Crystal; Space group; System; Functional; Remark; Result
4H-carborundum; P6_3mc; Va_C-Cl_C pair, 4H polytype, charge +3, on the C site with 4 Si at 1.89 Å and the C site with 4 Si at 1.88 to 1.90 Å, atom: Cl with 4 Si at 2.24 to 2.61 Å, part of the defect; r2SCAN ΔSCF; such values missed their lab check, which had only other elements; "Cl 2p BE shift referenced to the chlorine-on-carbon defect with charge +3 -0.36 eV; initial-state term of ΔE_B(Cl 2p) (reference: Cl on the C site, defect charge +3) -0.37 eV; core-hole screening contribution to the Cl 2p binding-energy shift with respect to substitutional Cl_C with charge +3 0.01 eV"
gallium monoarsenide; -; point defect Cd_Ga, lowest-energy configuration for each charge state; DD-r2SCAN; -; "charge-state -1 relaxation volume, Fermi level pinned to the valence band edge 9.6 Å^3; relaxation volume in charge state -1 with the Fermi level at the conduction band minimum -8.7 Å^3; sensitivity of the defect formation energy to biaxial tensile strain in the (001) plane, charge state -1, electron chemical potential at the VBM -51 meV/%; slope of defect formation energy vs. tensile strain, uniaxial stress along [110], charge -1, Fermi level at the valence band edge -25 meV/%"
amorphous In-Ga oxide (In:Ga = 1:2); -; O atom (bonded to 1 In and 2 Ga at 1.83 to 2.20 Å), defect-free, quenched sample 4; r2SCAN with semicore states; "such values missed their lab check; a learned potential made the glass"; C_Q(¹⁷O) 4.34 MHz
reaction Al(Me-amd)(C2H5)2* → Al(Me-amd)(C2H5)* + C2H5* on Al-terminated NiAl(100); -; Me-amd: N,N'-dimethylacetamidinate; harmonic transition-state theory on r2SCAN+rVV10//rev-vdW-DF2; the same calculation in rev-vdW-DF2 missed its lab check on barriers; "300 °C reverse rate constant per site at unit coverages, log10(k/s⁻¹) 2.2; base-10 logarithm of the reactive sticking coefficient at 300 °C 0.0"
antiparallel bilayer of CdI2-type ZnBr2 on SnSe2 with its upper layer shifted 5/12 of the cell's long diagonal from AbC CbA stacking; -; bottom-up stacking notation with anions in capitals, lattice-matched by strain, the AbC AcB registry lies at 1/3; r2SCAN+rVV10; not checked against measurements; "stacking energy ΔE_stack relative to the AbC AcB registry 7.53 meV per unit cell; interlayer distance between facing atomic planes 3.325 Å; electrostatic potential difference (vacuum above minus vacuum below) 92.8 mV"
Mo(N(CH3)2)4 adsorbed on Mo(321) precovered with 5.4 CH3 per nm²; -; 1.67 nm² cell; rev-vdW-DF2; "the layer rearranges into a higher form than its reference, and a lower one may exist; the search may have missed a lower arrangement of the layer"; "shortest Mo-Mo bond length at the adsorbate/surface interface 2.48 Å; minimum bond length from adsorbed-species nitrogen to surface molybdenum 2.16 Å; maximum Mo-N bond length within the adsorbate 2.25 Å; maximum C-N bond length within the adsorbate 1.48 Å"
HCOOH adsorbed on Rh(211) precovered with 5.6 Cl per nm²; -; 1.07 nm² cell; rev-vdW-DF2; this method missed its lab check on clean surfaces; "ΔE_ads (negative for stable adsorption) -0.56 eV; adsorption energy difference from the bare surface (positive if weaker) 0.43 eV"
reaction Ru(MeCp)2* → Ru(MeCp)* + (MeCp)* on Ru(0001) precovered with 10.1 H per nm²; -; cell cross-section 1.59 nm^2; harmonic transition-state theory on optB88-vdW//rev-vdW-DF2; "the same calculation in rev-vdW-DF2 missed its lab check on clean surfaces' barriers; the search may have missed a lower arrangement of the layer; DFT didn't follow the whole path; may be too fast, as any rise to the separated fragments isn't counted"; "log10(k_f/s⁻¹) at 200 °C -2.3; log10(k_f/s⁻¹) at 300 °C 0.4; log10(k_f/s⁻¹) at 400 °C 2.2; log10 of the reactive sticking probability at 300 °C, assuming no blocking by the layer -7.3"